Calculated properties

Within r2SCAN, an In atom (bonded to 5 O; 3.83 Å from the defect) at an O vacancy holding two H (charge 0; as one H on metal and a hydroxyl; the missing O was bonded to 3 In; nearest metals In at 2.0 Å, In at 2.2 Å, In at 2.3 Å, Zn at 3.0 Å and In at 3.2 Å) in amorphous InGaZnO4 (remark: such values missed their lab check, which had only other elements; a learned potential made the glass; includes a lasting rearrangement of the glass) is found to have a quadrupole coupling C_Q of ¹¹⁵In of 339 MHz and a field-gradient asymmetry η of 0.57.
An In atom (bonded to 5 O; to 6 O without the defect; 2.44 Å from the defect) at an O vacancy (charge 0; the missing O was bonded to 2 In and 2 Zn; nearest metals Zn at 1.6 Å, In at 1.9 Å, In at 2.4 Å, Zn at 2.6 Å and Ga at 3.3 Å) in amorphous 1:1:2 indium-gallium-zinc oxide was studied in r2SCAN (remark: such values missed their lab check, which had only other elements; a learned potential made the glass), where its quadrupole coupling C_Q of ¹¹⁵In equals 141 MHz and its field-gradient asymmetry η equals 0.26.
Within HSE06 on r2SCAN geometries, an In atom (with a share of the trapped electrons; neighbours O at 2.07, 2.15, 2.23 and 2.62 Å; H at 2.18 Å; nearest metal In at 2.97 Å; 1.72 Å from the defect) at an O vacancy holding one H (charge -1; as H on metal; the missing O was bonded to 4 In; nearest metals In at 1.7 Å, In at 2.4 Å, In at 2.4 Å, In at 2.8 Å and Zn at 3.4 Å) in amorphous oxide of In and Zn in the atomic ratio 5:1 (remark: such values missed their lab check, which had only other elements; a learned potential made the glass; metals trap two of the electrons, and in HSE06 such forms are almost never as stable as charge +1) is found to have a quadrupole coupling C_Q of ¹¹⁵In of -304 MHz and a field-gradient asymmetry η of 0.39.
Within LAK on r2SCAN geometries, an In atom (bonded to 5 O at 2.11 to 2.22 Å) in amorphous oxide of In and Ga in the atomic ratio 3:1 (defect-free, quenched sample 6) (remark: such values missed their lab check, which had only other elements; a learned potential made the glass) is found to have a quadrupole coupling C_Q of ¹¹⁵In of 200 MHz.
An In atom (bonded to 5 O; 2.97 Å from the defect) at an O vacancy with one H 4.4 Å away (charge +1; as H on metal; the missing O was bonded to 1 In and 2 Ga; the metals nearest to the vacant site are Ga at 2.1 Å, Ga at 2.5 Å, In at 2.7 Å, In at 3.1 Å and Ga at 3.2 Å) in amorphous In-Ga oxide (In:Ga = 2:1) was studied in LAK on r2SCAN geometries (remark: such values missed their lab check, which had only other elements; a learned potential made the glass), where its quadrupole coupling C_Q of ¹¹⁵In equals 260 MHz.
Within r2SCAN with semicore states, an In atom (bonded to 6 O at 2.10 to 2.45 Å) in amorphous 3:1:1 indium-gallium-zinc oxide (defect-free, quenched sample 6) (remark: such values missed their lab check, which had only other elements; a learned potential made the glass) is found to have a quadrupole coupling C_Q of ¹¹⁵In of -146 MHz.
An In atom (bonded to 5 O at 2.08 to 2.22 Å) in amorphous 1:3:2 indium-gallium-zinc oxide (defect-free, quenched sample 6) was studied in LAK on r2SCAN geometries (remark: such values missed their lab check, which had only other elements; a learned potential made the glass), where its quadrupole coupling C_Q of ¹¹⁵In equals -191 MHz.
An In atom (bonded to 6 O at 2.08 to 2.41 Å) (the lower in coupling of 2 such) in amorphous oxide of In and Zn in the atomic ratio 2:1 (defect-free, quenched sample 7) was studied in r2SCAN with semicore states (remark: such values missed their lab check, which had only other elements; a learned potential made the glass), where its quadrupole coupling C_Q of ¹¹⁵In equals -350 MHz.
An In atom (bonded to 6 O; 2.95 Å from the defect) at interstitial H (charge +1; as a hydroxyl; nearest metals Zn at 2.5 Å, Zn at 2.5 Å, In at 2.7 Å, In at 3.0 Å and In at 3.0 Å) in amorphous oxide of In and Zn in the atomic ratio 1:1 was studied in r2SCAN (remark: such values missed their lab check, which had only other elements; a learned potential made the glass), where its quadrupole coupling C_Q of ¹¹⁵In equals -176 MHz and its field-gradient asymmetry η equals 0.55.
An In atom (bonded to 6 O; 2.56 Å from the defect) at interstitial H (charge +1; as a hydroxyl; nearest metals In at 2.6 Å, In at 2.7 Å, In at 2.8 Å, In at 2.9 Å and In at 2.9 Å) in amorphous In2O3 was studied in LAK on r2SCAN geometries (remark: such values missed their lab check, which had only other elements; a learned potential made the glass; the sign means little, as η is near 1), where its quadrupole coupling C_Q of ¹¹⁵In equals 142 MHz.
Within LAK on r2SCAN geometries, an In atom (with a share of the trapped electrons; neighbours O at 2.09, 2.09, 2.29 and 2.30 Å; nearest metal In at 2.84 Å; 2.01 Å from the defect) at an O vacancy holding one H (charge -1; as H on metal; the missing O was bonded to 2 In and 2 Zn; nearest metals In at 1.6 Å, In at 2.0 Å, Zn at 2.1 Å, Zn at 3.2 Å and Zn at 3.5 Å) in amorphous 5:1:3 indium-gallium-zinc oxide (remark: such values missed their lab check, which had only other elements; a learned potential made the glass; metals trap two of the electrons, and in HSE06 such forms are almost never as stable as charge +1) is found to have a quadrupole coupling C_Q of ¹¹⁵In of -328 MHz and a field-gradient asymmetry η of 0.45.
An In atom (bonded to 6 O; 3.47 Å from the defect) at an O vacancy with one H 6.8 Å away (charge +1; as H on metal; the missing O was bonded to 2 In, 1 Ga and 1 Zn; the metals nearest to the vacant site are Zn at 1.9 Å, In at 1.9 Å, Ga at 2.3 Å, In at 2.5 Å and In at 3.4 Å) in amorphous 3:2:1 indium-gallium-zinc oxide was studied in r2SCAN (remark: such values missed their lab check, which had only other elements; a learned potential made the glass; includes a lasting rearrangement of the glass; the sign means little, as η is near 1), where its quadrupole coupling C_Q of ¹¹⁵In equals 218 MHz and its field-gradient asymmetry η equals 0.93.